Simulation summary

With DFT-r2SCAN, we obtain for γ-CuI a total magnetic moment per atom of 0.0 μB per atom. With DFT-r2SCAN, we obtain for triclinic NaLi2AlH6 (space group P1) a total magnetic moment per atom of 0.0 μB per atom. With DFT-r2SCAN, we obtain for hexagonal SrRu2Al9 (space group P6/mmm) a total magnetic moment per atom of 0.0 μB per atom. With DFT-PBE, we obtain for monoclinic Li2MoO4 (space group P21) a total magnetic moment per atom of 0.0 μB per atom.